Simulation summary

We ran PBE on Sr3HfMn2O9 (P4/mmm) (remark: not the ground state; doubtful) and found that its electronic density of states near the Fermi level (within about 0.4 eV) is 0.203 states/eV per atom and its spin polarization around the Fermi energy is 70.25 %.

We ran r²SCAN on ordered Hf0.125Zr0.75Ti0.125N (P2/m) (-1.5% strain applied along the [010] axis) and found that its cell volume per atom is 11.6 Å³/atom.